Computed values

When a neutral Se-on-S antisite (site 2 of 2) in W2SSe3 [P3m1] (48-atom cell, from the pure elements) is calculated with r²SCAN+rVV10, the formation enthalpy is 0.5 eV.